DFT results

gas-phase reaction SiH3(NMe2) → SiH2 + HNMe2 / CCSD(T)//PBE0-D3(BJ) (remark: not checked against measurements) / reaction enthalpy at 298 K 271.5 kJ/mol
the gas-phase reaction CH3NHCN → CH3NCN + H / RPBE//PBE0-D3(BJ) (remark: not checked against measurements) / reaction enthalpy at 298 K 337.4 kJ/mol
gas-phase reaction Al(C2H5)2I → Al(C2H5)2 + I / r²SCAN-D4//PBE0-D3(BJ) (remark: not checked against measurements) / reaction enthalpy at 298 K 354.8 kJ/mol
gas-phase protolysis MoO2Cl2 + HN(CH3)2 → MoO2(N(CH3)2)Cl + HCl / CCSD(T)//ωB97X-D3(BJ) (remark: the same calculation in ωB97M-V missed its lab check on transition metals' reaction enthalpies) / reaction enthalpy at 298 K 4.5 kJ/mol
addition reaction MoO2Cl2 + H2 → Mo(OH)2Cl2 in the gas phase / PBE0-D3(BJ)//ωB97X-D3(BJ) (remark: not checked against measurements) / reaction enthalpy at 298 K 3.8 kJ/mol
gas-phase reaction MoOBr → MoO + Br / CCSD(T)//PBE0-D3(BJ) (remark: not checked against measurements) / reaction enthalpy at 298 K 405.6 kJ/mol
the gas-phase reaction SiMe3Cl + HF → SiMe3F + HCl / PBE0-D3(BJ) / reaction enthalpy at 298 K -31.4 kJ/mol / reaction entropy at 298 K and 1 bar 3 J/(mol K)
gas-phase reaction PH2(OiPr) → PH2(OH) + propene / ωB97M-V//PBE0-D3(BJ) (remark: not checked against measurements) / reaction enthalpy at 298 K 73.3 kJ/mol / Gibbs energy of reaction at 298 K and 1 bar 23 kJ/mol / Gibbs energy of reaction at 500 K and 1 bar -12 kJ/mol / Gibbs energy of reaction at 700 K and 1 bar -47 kJ/mol